Calculated properties

formula; symmetry; system; theory; remark; result
VPO4F; P-1; neutral P-on-V antisite (site 2 of 2), 28-atom cell; PBE0-1/3; -; total spin magnetic moment of the cell 4 μB
orthorhombic Sc₂Zn₃Si; Fmmm; -; r2SCAN; -; volume per atom 16.7 Å³ per atom
cubic NaBaSrO₆At; F-43m; -; PET-MAD-S 1.6+D3(BJ) (machine-learned potential); -; volume per atom 14.6 Å³ per atom
ZnGa2O4; I41/amd; Pd substituting for Ga, 1 in 8; vdW-DF2; doubtful: it includes the strain energy of another functional's geometry; ΔE_sub 3.93 eV
tetragonal ScMnRuSi₂; I-4m2; neutral Mn-on-Sc antisite defect, 25-site supercell; HSE06; -; "D(E) averaged from about 0.4 eV below to about 0.4 eV above EF 0.309 states/eV per atom; electron spin polarization in an energy window around EF 4.25 %; total spin magnetic moment of the cell 19.01 μB; max. atomic spin moment ms 4.456 μB"
orthorhombic Ca₂Nb₄Ir₃Pt; Amm2; -; PET-OMAD-S (machine-learned potential); -; "shear modulus (VRH average) 48.28 GPa; Young's modulus (Voigt–Reuss–Hill average) 130.5 GPa; highest Γ-point phonon frequency of the simulation cell 277.7 cm^-1; VRH Poisson's ratio 0.352; longitudinal acoustic velocity (polycrystalline average) 4.603 km s⁻¹; S-wave velocity of the polycrystalline material 2.200 km s⁻¹"
InGa3Te2S2; Cm; -; rVV10; -; volume per atom 28.1 Å³ per atom
Ti3GaC; R-3m; Ge substituting for Ga, 1 in 7; HSE06; -; ΔE_sub 0.20 eV
SrInN; -; (100)-oriented film, thickness: approx. 10 Å, indexing: ordered cell, substitution: Tl for outermost In; PBEsol; -; D(E) averaged from about 0.2 eV below to about 0.2 eV above EF 0.313 states/eV per atom
monoclinic Zn₆SeTe₅; Pm; neutral Zn monovacancy (site 2 of 6), 24-atom host supercell, chemical potentials taken from the elemental phases; HSE06; doubtful: it includes the strain energy of another functional's geometry; defect formation enthalpy ΔHf 3.31 eV
Heusler HfNi₂Al; Fm-3m; (110) facet, 10.6-Å-thick slab; CHGNet 0.3.0 (machine-learned potential); -; surface energy γ 1.11 J m-2
monoclinic CuMnBr₆; C2/m; neutral Br self-interstitial, 24-site supercell; HSE06; doubtful; "total spin magnetic moment of the cell 7 μB; max. atomic spin moment ms 3.932 μB"
triclinic Cd₄ZnSe₄S; P1; -; GLLB-SC; -; theoretical band gap Eg 1.63 eV
monoclinic WTaAs₃; C2/m; (100) facet, 22.1-Å-thick slab; r2SCAN; -; D(E) averaged from about 0.2 eV below to about 0.2 eV above EF 0.430 states/eV per atom
MgLa2Y; C2/m; (100) surface, 10.5 Å film; r2SCAN; doubtful; D(E) averaged from about 0.2 eV below to about 0.2 eV above EF 1.279 states/eV per atom
Heusler MnFe₂Si; -; substitutional W on the Fe site, site fraction 1/16; r2SCAN; doubtful: the cells may be in different spin or electronic states, so their differences needn't come from the stated change; "D(E) averaged from about 0.4 eV below to about 0.4 eV above EF 0.565 states/eV per atom; electron spin polarization in an energy window around EF 81.93 %"